DFT results

| compound | symmetry | system | functional | remark | max. atomic spin moment m_s [Bohr magnetons] | expt. |
|---|---|---|---|---|---|---|
| calcite-type titanium borate | - | - | DFT-PBEsol | - | 0.931 | - |
| orthorhombic MnSiO4 | Cmmm, #65 | - | DFT (r2SCAN) | - | 2.724 | - |
| trigonal Ni2SbPS6 | P31m, #157 | - | DFT (r2SCAN) | - | 0.861 | - |
| rhombohedral NiO (nickel oxide) | R-3m, #166 | - | PW91 | - | 1.333 | ordered moment = 2 μB (rhombohedral, for Ni, neutron diffraction) |
| trigonal TiSiC2 | P3m1, #156 | phosphorus replacing carbon (site 4 of 6), 1 out of 18 | DFT-PBE | - | 0.147 | - |
| monoclinic Li2CrO3(010) slab | Cc, #9 | slab thickness = 8.4 Å | DFT (LDA) | - | 2.631 | - |
| Cr2F3Cl3 | R3 | - | LDA+U | - | 2.883 | - |
| tetragonal Zn4SeTe3 | P-4m2, #115 | neutral zinc vacancy defect (next to 4 Te), 32-atom supercell | DFT (LDA) | - | 0.000 | - |
| Sc2Te3 | R-3m | neutral Te vacancy (3-fold site), 35-atom cell | DFT (LDA) | - | 0.017 | - |
| orthorhombic LiMnVO4 | Cmcm, #63 | - | MS2 | not the ground state | 4.417 | - |
| tetragonal WV2MoO10 | P-4, #81 | two-dimensional (2D) nanosheet, number of layers: 2 | PBE+D3(BJ) | - | 0.901 | - |
| monoclinic CoAl (cobalt aluminide) | C2/m, #12 | (001) slab, slab thickness = 15.5 Å | DFT-PBEsol | - | 0.504 | - |
| rhombohedral InFeO3 | R32, #155 | - | DFT-PBE | - | 3.813 | - |
| MgCuO3 | R-3 | (0001) surface, 13.7 Å film | DFT-PBE | - | 0.583 | - |
| VOCl (vanadium(III) oxychloride) | - | two-dimensional (2D) nanosheet | hybrid DFT (HSE06) | - | 1.863 | - |
| Cr2O3 | R-3c | - | rSCAN | - | 2.740 | ordered moment = 2.76 μB (corundum, for Cr, extrapolated to 0 K) |